Within rev-vdW-DF2, SiH3SiH2SiH2 adsorbed on Ni/Si-terminated NiSi(010) (axes b < a < c) (remark: an adsorbate has partly split) is found to have a length of the longest Si-Si bond within the adsorbed species of 2.79 Å.